First-principles data

Calculations on zirconium(IV) oxide (space group No. 136) (at the lattice parameters of TiO2) with GGA-PBE yield a minimum optical phonon frequency ω_min at the Γ point (imaginary modes negative) of -215.0 cm⁻¹, an ε∞ (isotropic average) of 5.086, an orientationally averaged refractive index in the long-wavelength limit of 2.255 and a ne − no of 0.066. When unstrained ZrO2 (baddeleyite, P21/c) is measured, the size of the birefringence is 0.07 (single crystal, at 589 nm). When unstrained ZrO2 (phase not stated) is measured, the electronic permittivity is 4.8 (refractive index squared) and the refractive index is 2.2 (at 633 nm).

With PET-OMat-S (machine-learned potential), we obtain for Ta5MoC6 (space group No. 12) (under an applied pressure of 5 GPa) a mean atomic volume of 11 Å3/atom.

Calculations on AuAg9InSb (space group No. 6) with MACE-MPA-0 (machine-learned potential) yield a minimum optical phonon frequency ω_min at the Γ point (imaginary modes negative) of 37.61 cm⁻¹.

With RPBE, we obtain for Ca2AuInO4 (space group No. 123) a ΔHf of -1.5 eV per atom.

Calculations on Mg2Zn2SeTe3 (space group No. 160) with vdW-DF-cx yield a computed smallest valence-to-conduction band gap at the same k-point of 1.415 eV.

Calculations on ScLuAl2S6 (space group P21/c) with r²SCAN yield a mean atomic volume of 20 Å3/atom.

With PBEsol0, we obtain for Na4SiGeO6 (space group Cm) (at 6 GPa) a computed band-gap energy of 6.0 eV.

Calculations on ordered Sn0.5Ge0.5C7 (space group No. 115) (-1% biaxial strain parallel to (001)) with GGA-PBE yield a minimum optical phonon frequency ω_min at the Γ point (imaginary modes negative) of 218.8 cm⁻¹ and an ε∞ (isotropic average) of 7.110.

Calculations on PtNi3Pb2Si2 (space group No. 6) with SevenNet-l3i5 (machine-learned potential) yield a K0 of 85 GPa.

With LDA, we obtain for TiOHCl (space group Pmm2) (+0.8% biaxial strain in the (001) plane) (remark: doubtful) a mean atomic volume of 11 Å3/atom.

With LDA, we obtain for LaYAl2O6 (space group No. 164) an electron effective mass of 0.41 m_e.

With GGA-PBE, we obtain for Ho4Ni13B4 (space group No. 65) (remark: 4f levels left out) a computed k-mesh bandgap (can be wider than the actual bandgap, values under 0.1 eV given as 0) of 0.00 eV.

Calculations on Zr2NbC (space group No. 194) with PET-OMat-S (machine-learned potential) yield a minimum optical phonon frequency ω_min at the Γ point (imaginary modes negative) of 29.65 cm⁻¹.

With PW91, we obtain for Sc2InGaN4 (space group Pmm2) a computed band-gap energy of 1.6 eV.

Calculations on InGaAlN3 (space group No. 156) (+3.6% axial strain along [11-20] at fixed cross-section) with HSE06@PBE yield a computed band-gap energy of 1.7 eV.

With GGA-PBE, we obtain for ordered KCl0.5Br0.5 (space group No. 166) (-0.8% biaxial strain parallel to (0001)) an energy relative to the unstrained structure of 0.371 meV/atom and an average in-plane normal stress (+ tensile, − compressive) of -0.190 GPa.

With MACE-MPA-0 (machine-learned potential), we obtain for Mg2TaSb3O12 (space group Cmm2) a ΔHf of -2.2 eV per atom.

With r²SCAN, we obtain for YSc2N3 (space group Immm) (at 2 GPa) a computed smallest valence-to-conduction band gap at the same k-point of 0.931 eV.

With GGA-PBEsol, we obtain for Zn3AsSb (space group No. 221) a minimum optical phonon frequency ω_min at the Γ point (imaginary modes negative) of -115.0 cm⁻¹.

Calculations on carbon dioxide (space group No. 154) with HSE06@PBE yield a computed band-gap energy of 8.6 eV.

Calculations on Mg3CdZn2O6 (space group No. 8) ((001)-plane biaxial strain: +2.4%, cell clamped out of plane) with HSE06@PBE yield a computed band-gap energy of 3.0 eV.

With GGA-PBEsol, we obtain for NbW (space group No. 65) (under an applied pressure of 6 GPa) a mean density of states in a window of roughly ±0.2 eV centred on EF of 0.591 states/eV per atom.

Calculations on ordered Sn0.2Si0.8 (space group No. 8) (+1% biaxial strain parallel to (010)) with GLLB-SC yield a direction-averaged hole mass mh (harmonic mean) of 0.203 m_e.

With PBE0@PBE, we obtain for zircon-type YAsO4 (space group I41/amd) (+0.8% uniaxial strain along [100]) a computed band-gap energy of 6.4 eV.

Calculations on NbMoReWS8 (space group No. 25) (+2% biaxial strain parallel to (010)) with r²SCAN+D3(BJ) yield a computed band-gap energy of 0.0 eV.

Calculations on TiTa2NbO8 (space group No. 71) (under an applied pressure of 4 GPa) with TPSS yield a computed band-gap energy of 0.0 eV.

Calculations on ordered Ta0.5Nb0.5P (space group No. 44) (Imm2 ordered phase, 50% dissimilar pairs) with SevenNet-0 (machine-learned potential) yield a relative energy taking the Imm2 atomic ordering with 33% unlike-species pairs as zero of -0.805 meV/atom.

With GGA-PBE, we obtain for Ag2CdSiSe4 (space group No. 39) a ΔHf of -0.4 eV per atom.

Calculations on Cs2PtH3F3 (space group No. 42) with r²SCAN yield an electron effective mass of 1.61 m_e.

Calculations on ordered In0.5Sc0.5N (space group No. 156) with PET-OMat-S (machine-learned potential) yield a K0 of 128 GPa.

Calculations on MnFe2CoB2 (space group Cm) (+1.6% biaxial strain in the (001) plane, other dimensions held) with GGA-PBE yield a mean density of states in a window of roughly ±0.2 eV centred on EF of 0.804 states/eV per atom, a spin polarisation in the vicinity of the Fermi level of -16.85 %, a highest spin magnetic moment among all atomic sites of 2.020 Bohr magnetons, an energy relative to the unstrained structure of 8.157 meV/atom and an average in-plane normal stress (+ tensile, − compressive) of 8.633 GPa.

With r²SCAN, we obtain for ordered Al0.75In0.25N (space group No. 221) an electron effective mass of 0.36 m_e.